* Cu₃Ni₂, film, in (001) orientation,, approximately 13 Å thick, {110} in cubic notation, with iridium replacing the outermost nickel: PBEsol workfunction 5.59 eV